Calculated properties

crystal; space group; system; functional; remark; result
tetragonal Nb₂Au; I4/mmm; -; DFT (r2SCAN); -; "shear modulus 35 GPa; Young's modulus 99 GPa"
tetragonal Ca₃FeAlZr₂SiO₁₂; I4̄2d; -; r²SCAN+U (on a learned potential's structures, which DFT didn't relax again where its forces were small, with any size correction from that potential's own relaxations); here with no correction for the supercell's size; migration barrier for interstitial Cu along the easiest path 0.727 eV
VCrGeC; P-3m1; (10-12) surface; DFT (r2SCAN); -; surface energy 1.99 J/m2
tetragonal Sc₅Ga₂Sb; I4/mcm; -; DFT (r2SCAN); -; formation energy -0.73 eV/atom
cubic Er₃Ni₆Si₂(310); Im3̄m; spin polarisation off; DFT (r2SCAN); -; surface energy 1.93 J/m2
rhombohedral lithium hexafluorogallate (Li₃GaF₆); R3; -; r²SCAN+rVV10; -; magnetic moment 0.00 μB/atom
Rb2Tl2V2O7; P-3m1; -; r²SCAN+U; -; calculated band gap 2.75 eV
orthorhombic Mg₂ZrIr₃(132); Cmmm; -; DFT (r2SCAN); -; surface energy 2.12 J/m2
PdTl2; I4/mcm; (332) surface; DFT (r2SCAN); -; work function 3.80 eV
monoclinic Zn₂Si₂As₃P; C2; -; DFT (r2SCAN); -; calculated least direct gap 1.42 eV
Cu2CdSn3S8; P4332; -; r²SCAN+rVV10; -; "shear modulus 34 GPa; Young's modulus 91 GPa"
Ta4Nb5; I4/mmm; -; DFT (r2SCAN); -; volume 18.0 Å³/atom